First-principles data

trigonal TlLi$_5$S$_4$ (space group #164)
functional: r²SCAN
magnetization M: 0.0 Bohr magnetons per atom

trigonal CrAlSe$_3$ (space group #164)
functional: r²SCAN+rVV10
theoretical min. direct gap: 1.13 eV

orthorhombic Pd$_2$F$_5$ (space group #20)
functional: a study of an altermagnet's splitting in HSE06 (with r²SCAN's k-mesh correction)
mean AM spin splitting at the HSE06 level: 0.050 eV

LaCrC2 (space group P4/nmm)
functional: r²SCAN
atomic volume: 15 Å³ per atom